optB88-vdW predicts that Zn2Sn2Bi3As (space group C2) has a density of states within about 0.4 eV of the Fermi level of 0.127 states/eV per atom.
r²SCAN predicts that Cd1 Mn6 V3 Zn2 (space group Cmmm, orthorhombic) (remark: doubtful) has a density of states within about 0.4 eV of the Fermi level of 0.438 states/eV per atom, a spin polarisation near the Fermi level of 0.76 %, a highest zone-centre vibration of the computed cell of 263.6 cm⁻¹, a largest spin moment on one atom of 3.631 μB and an energy of mixing from VMn2Zn and VMn2Cd in the P4/mmm structure of 18.46 meV/atom.
r2SCAN+D3(BJ) gives Se1 Te7 V4 (space group P3m1, trigonal) (remark: doubtful: the cells may differ in a second way, such as a distortion that only some of them made, so their differences needn't come from the stated change) a density of states within about 0.4 eV of the Fermi level of 0.569 states/eV per atom and a highest zone-centre vibration of the computed cell of 304.4 cm⁻¹.
LAK predicts that LaAlGe (space group I41md) has a density of states within about 0.4 eV of the Fermi level of 0.247 states/eV per atom.
r2SCAN+SOC predicts that Al3 In1 Zn2 Zr2 (space group Fmmm, orthorhombic) has a density of states within about 0.4 eV of the Fermi level of 0.242 states/eV per atom.
GGA-PBEsol gives BaCaSr2Au8 (space group C2/m) a density of states within about 0.4 eV of the Fermi level of 0.353 states/eV per atom and a highest zone-centre vibration of the computed cell of 163.4 cm⁻¹.
AM05 gives Ge1 Ru5 (space group P2/m, monoclinic) a density of states within about 0.4 eV of the Fermi level of 1.065 states/eV per atom.
r2SCAN+rVV10 gives Ca3 Fe2 O9 Pb1 (space group P-3m1, trigonal) a density of states within about 0.4 eV of the Fermi level of 0.103 states/eV per atom, a spin polarisation near the Fermi level of 28.00 % and a largest spin moment on one atom of 2.568 μB.
rev-vdW-DF2 gives Cr1 N1 Ni2 Pt1 (space group P4/mmm, tetragonal) a density of states within about 0.4 eV of the Fermi level of 1.151 states/eV per atom, a spin polarisation near the Fermi level of 24.75 % and a largest spin moment on one atom of 1.921 μB.
AM05 gives Sb4 Sn3 Y1 (space group Pm-3m, cubic) a density of states within about 0.4 eV of the Fermi level of 0.553 states/eV per atom.
r2SCAN+rVV10 gives Nb1 Pt3 (space group Fmmm, orthorhombic) a density of states within about 0.4 eV of the Fermi level of 0.511 states/eV per atom.
TPSS gives Ir9 Nb1 Ti2 (space group P-3m1, trigonal) a density of states within about 0.4 eV of the Fermi level of 0.583 states/eV per atom.